DFT results

Calculations on tetrakis(dimethylamido)molybdenum adsorbed on a full inhibitor layer of bis(dimethylamino)dimethylsilane (bound by SiMe2(NMe2)2 + H* → SiC4H12N* + C2H7N; 2.1 per nm²) on amorphous SiO2 with 4.1 OH/nm² (1.45 nm² supercell, gas pressure 10 Pa) with transition-state theory on rev-vdW-DF2//r2SCAN+rVV10 (remark: not checked against measurements; one patch of a glass that a learned potential made; the slab has a lower form; with estimated vibrations) yield a log10 of the equilibrium fractional coverage by the intact molecule, ignoring reactions (250 °C) of -10.3. Calculations on MoO2Cl2 adsorbed on a full inhibitor layer of (dimethylamino)trimethylsilane (bound by SiMe3(NMe2) + H* → SiC3H9* + C2H7N; 3.1 per nm²), less one molecule per cell, on hydroxylated monoclinic HfO2(-111), with 2.3 terminal OH and 2.3 bridging OH per nm² (1.31 nm² cell, gas at 10 Pa) with transition-state theory on r2SCAN+rVV10 (remark: not checked against measurements; the reference layer relaxed to a lower form; with estimated vibrations) yield a log10 of the equilibrium fractional coverage by the intact molecule, ignoring reactions (400 °C) of 0.0. Calculations on the reaction [C5H7O2]* + Ru(EtCp)(NC4H4) → EtCp* + [C5H7O2]Ru(NC4H4)* (Ru(EtCp)(NC4H4) = (ethylcyclopentadienyl)(pyrrolyl)ruthenium) at a full inhibitor layer of acetylacetone (enol) (bound by Hacac → C5H7O2* + ½ H2; 3.4 per nm²) on TiN(100) (clean surface) (1.78 nm² surface unit cell) with optB88-vdW//r2SCAN+rVV10 (remark: not checked against measurements; from a constrained structure, not a true saddle; its electronic state is in doubt) yield a transition-state energy (relative to the separated reactants) of 6.10 eV and an activation barrier (from the adsorbed state) of 6.82 eV. Calculations on the reaction C8H17S* → C8H16 + SH* at a full inhibitor layer of 1-octanethiol (bound by OctSH → C8H17S* + ½ H2; 5.7 per nm²) on bare Ru(0001) slab (1.57 nm² surface unit cell) with transition-state theory on rev-vdW-DF2//r2SCAN+rVV10 (remark: r2SCAN+rVV10 missed its lab check on layers' densities and losses; the loss may only thin the layer; with estimated vibrations) yield a log10 of the net rate per site in s⁻¹, ignoring competing reactions (150 °C) of -7.7, a log10 of the net rate per site in s⁻¹, ignoring competing reactions (250 °C) of -2.7, a log10 of the net rate per site in s⁻¹, ignoring competing reactions (350 °C) of 0.6 and a log10 of the net rate per site in s⁻¹, ignoring competing reactions (450 °C) of 2.8. With optB88-vdW//r2SCAN+rVV10, we obtain for the reaction Ru(tmm)(CO)3 → Ru(tmm)(CO)2* + CO* (Ru(tmm)(CO)3 = tricarbonyl(trimethylenemethane)ruthenium) at a full inhibitor layer of aniline (bound by aniline → C6H6N* + ½ H2; 3.5 per nm²) on (110)-oriented W with a (2×1) superstructure of O in threefold hollows (one O per two surface W atoms) (1.70 nm² surface unit cell) (remark: not checked against measurements; from a constrained structure, not a true saddle) a transition-state energy (relative to the separated reactants) of 3.26 eV, an activation barrier (from the adsorbed state) of 3.81 eV and a shift of the transition-state energy by the inhibitor (inhibited less uninhibited surface, each at its best site) of 3.86 eV. Calculations on the reaction Ru(EtCp)2 → C14H17Ru* + H* (by C-H scission; Ru(EtCp)2 = bis(ethylcyclopentadienyl)ruthenium) at a full inhibitor layer of butylphosphonic acid (bound by BuPO3H2 → PC4H10O3* + ½ H2; 5.4 per nm²), less one molecule per cell, on bare Cu(111) slab (1.48 nm² supercell, gas pressure 10 Pa) with transition-state theory on rev-vdW-DF2//r2SCAN+rVV10 (remark: not checked against measurements; an unconfirmed saddle; the inhibitors move aside, over an unknown barrier; the reference layer relaxed to a lower form; with estimated vibrations) yield a log10 of the rate constant of the reaction from the adsorbed state in s⁻¹ (250 °C) of -13.2.